r2SCAN+rVV10 predicts that Ta(NMe2)5 adsorbed on bare NiSi(010), in the setting Pnma, whose b is the shortest axis (coverage 0.44 per nm², intact) (remark: the thin slab distorts; the surface is metastable, as it has a lower form; at best metastable, as a reacted form is lower in r2SCAN+rVV10) has a net Bader charge on the adsorbate of -0.01 e and a work function change on adsorption of -1.75 eV.
rev-vdW-DF2 predicts that MoCpN adsorbed on Mo(110) precovered with 10.7 O per nm² (1.12 nm² cell) (remark: the layer has a lower arrangement that the search missed) has a net Bader charge on the adsorbate of -0.18 e, a work function change on adsorption of -1.09 eV and a highest harmonic wavenumber of the adsorbate of 3170 cm-1.
r2SCAN+rVV10 gives PH₃ on F-terminated TiN(111), with a full F layer occupying the next N layer's sites (coverage 1.08 per nm², intact) (remark: an idealized termination) a net Bader charge on the adsorbate of 0.02 e and a work function change on adsorption of -0.10 eV.
rev-vdW-DF2 predicts that Ir(CH2CHCHCH2)Cp adsorbed on Ir(111) precovered with 5.6 CO per nm² (1.61 nm² cell) has a net Bader charge on the adsorbate of 0.44 e, a work function change on adsorption of -1.28 eV and a highest harmonic wavenumber of the adsorbate of 3159 cm-1.
r2SCAN+rVV10 predicts that pyridine adsorbed on GaN(0001), with three F for every four top Ga atoms (coverage 0.95 per nm², intact) (remark: the slab has an unscreened polarization field; a bond of the surface opens) has a net Bader charge on the adsorbate of 0.23 e and a vacuum level shift on adsorption of -1.34 eV.
rev-vdW-DF2 predicts that NH2NH adsorbed on Ru(0001) precovered with 1.3 chd per nm² (1.59 nm² cell, chd: 1,3-cyclohexadiene) (remark: the search may have missed a lower arrangement of the layer) has a net Bader charge on the adsorbate of -0.30 e, a work function change on adsorption of -0.46 eV and a highest harmonic wavenumber of the adsorbate of 3347 cm-1.
r2SCAN+rVV10 gives SiHMe3 adsorbed on hydroxylated wurtzite ZnO(10-10), with 3.0 terminal OH, 3.0 bridging OH and 3.0 H2O per nm² (coverage 0.75 per nm², intact) a net Bader charge on the adsorbate of 0.02 e and a vacuum level shift on adsorption of -0.18 eV.
r2SCAN+rVV10 predicts that (2,4-dimethylpentadienyl)(ethylcyclopentadienyl)ruthenium adsorbed on bare θ-TaN(0001), ending in Ta (coverage 1.12 per nm², intact) (remark: the program warned about an electronic state; partly dissociated, with a bond stretched by over 18%; the surface is metastable, as it has a lower form; at best metastable, as a reacted form is lower in r2SCAN+rVV10) has a net Bader charge on the adsorbate of -2.97 e.
rev-vdW-DF2 gives CHCHCCCH adsorbed on the Co/Si-terminated CoSi₂(110) surface (remark: the surface itself rearranges) a net Bader charge on the adsorbate of -2.75 e, a work function change on adsorption (one adsorbate per 1.21 nm²) of -0.37 eV and a highest harmonic wavenumber of the adsorbate of 3034 cm-1.
rev-vdW-DF2 predicts that SiH₂Cl₂ on NbSi₂(101̄2) with Si termination and an F precoverage of 16.3 per nm² (1.53 nm² cell) (remark: the surface itself rearranges; the layer rearranges into a lower form than its reference; it may split as it lands; may include a further rebuilding of the surface) has a net Bader charge on the adsorbate of 0.10 e, a work function change on adsorption of -0.27 eV and a highest harmonic wavenumber of the adsorbate of 2228 cm-1.
rev-vdW-DF2 gives Al(C2H5)(dmap) adsorbed on Al/Cu-terminated θ-CuAl2(101) (dmap: 1-dimethylamino-2-propoxide) a net Bader charge on the adsorbate of 0.34 e, a work function change on adsorption (one adsorbate per 1.88 nm²) of -1.16 eV and a highest harmonic wavenumber of the adsorbate of 3055 cm-1.
r2SCAN+rVV10 predicts that W(CO)₆ adsorbate on an unpassivated Si₀.₅Ge₀.₅(100) substrate, p(2×2) buckled-dimer reconstruction (coverage 0.82 per nm², intact) (remark: one random arrangement of the alloy) has a net Bader charge on the adsorbate of -0.09 e and a vacuum level shift on adsorption of -0.11 eV.
r2SCAN+rVV10 predicts that NH₂ adsorbed on H-terminated 4H-SiC(0001̄), with one H on each top C atom (coverage 1.02 per nm², intact) (remark: at best metastable, as a reacted form is lower in r2SCAN+rVV10; a bond of the surface opens) has a net Bader charge on the adsorbate of -0.81 e, a vacuum level shift on adsorption of 0.12 eV and a magnitude of the adsorbate's Hirshfeld spin moment of 0.00 μB.
r2SCAN+rVV10 gives aniline adsorbed on hydroxylated α-Al2O3(1-102), with 4.1 terminal OH and 4.1 bridging OH per nm² (coverage 0.82 per nm², intact) a net Bader charge on the adsorbate of 0.00 e and a vacuum level shift on adsorption of -0.33 eV.
rev-vdW-DF2 gives atomic H adsorbed on Ru/Si-terminated CsCl-type RuSi(110) precovered with 6.2 CO per nm² (0.97 nm² cell) a net Bader charge on the adsorbate of -0.16 e, a work function change on adsorption of 0.03 eV and a highest harmonic wavenumber of the adsorbate of 1842 cm-1.
r2SCAN+rVV10 predicts that CO/IrO₂(110), clean surface (coverage 0.83 per nm², intact) (remark: the thin slab distorts) has a net Bader charge on the adsorbate of -0.01 e and a work function change on adsorption of 0.01 eV.
r2SCAN+rVV10 predicts that acetic acid adsorbed on fluorinated monoclinic ZrO2(001), with 7.5 bridging F per nm² (coverage 0.93 per nm², intact) has a net Bader charge on the adsorbate of 0.03 e and a vacuum level shift on adsorption of -0.78 eV.
rev-vdW-DF2 gives H2 adsorbed on Al-terminated γ-TiAl(110) precovered with 4.4 N(CH3)2 per nm² (1.37 nm² cell) a net Bader charge on the adsorbate of -0.01 e, a work function change on adsorption of 0.01 eV and a highest harmonic wavenumber of the adsorbate of 4263 cm-1.
rev-vdW-DF2 gives AlI3 adsorbed on Al-terminated Al3Ti(110) precovered with 17.1 Al per nm² (1.4 nm² cell) (remark: the surface itself rearranges) a net Bader charge on the adsorbate of -0.94 e, a work function change on adsorption of 0.41 eV and a highest harmonic wavenumber of the adsorbate of 342 cm-1.
rev-vdW-DF2 gives Cp adsorbed on Si-terminated MnP-type RhSi(011) (axes b < a < c) precovered with 12.6 Si per nm² (1.58 nm² cell) (remark: the search may have missed a lower arrangement of the layer) a net Bader charge on the adsorbate of -1.74 e, a work function change on adsorption of -0.27 eV and a highest harmonic wavenumber of the adsorbate of 3107 cm-1.
rev-vdW-DF2 gives H/RuAl(100) (adatom, Al-terminated surface, preadsorbed Cl at 5.6 nm⁻²) (1.07 nm² cell) (remark: the search may have missed a lower arrangement of the layer) a net Bader charge on the adsorbate of -0.32 e, a work function change on adsorption of -0.05 eV and a highest harmonic wavenumber of the adsorbate of 1818 cm-1.
rev-vdW-DF2 predicts that Sc(N(CH3)2)3 adsorbed on Al/Sc-terminated Al3Sc(111) precovered with 15.3 Al per nm² (2.03 nm² cell) (remark: the surface itself rearranges; an adsorbed state may be short-lived) has a net Bader charge on the adsorbate of -0.78 e, a work function change on adsorption of -0.89 eV and a highest harmonic wavenumber of the adsorbate of 3016 cm-1.
r2SCAN+rVV10 predicts that PH3 adsorbed on GaAs(110), with one OH on each top Ga and one H on each top As (coverage 0.74 per nm², intact) (remark: the surface is metastable, as it has a lower form) has a net Bader charge on the adsorbate of 0.03 e and a vacuum level shift on adsorption of -0.14 eV.
rev-vdW-DF2 gives adsorbed SiH₃SiHSiH₃ on tetragonal WSi₂(112) (Si termination, 8.0 Cl/nm² preadsorbed) (1.24 nm² cell) (remark: the surface itself rearranges; the layer rearranges into a higher form than its reference, and a lower one may exist; the layer has a lower arrangement that the search missed; may include a further rebuilding of the surface) a net Bader charge on the adsorbate of 0.19 e, a work function change on adsorption of -0.32 eV and a highest harmonic wavenumber of the adsorbate of 2208 cm-1.